PBEsol+D3(BJ) gives CsK₂Rb₂F₅ (C2/m, monoclinic) (remark: doubtful) a hole effective mass (harmonic mean over directions) of 4.342 m_0. GGA-PBEsol gives SnGe₂SiO₈ (Immm, orthorhombic) a hole effective mass (harmonic mean over directions) of 1.326 m_0, a Voigt–Reuss–Hill shear modulus of 116.8 GPa, a VRH-averaged elastic modulus E of 298.1 GPa, a Poisson's ratio (Hill) of 0.276 and a polycrystalline longitudinal sound velocity of 7.950 km/s.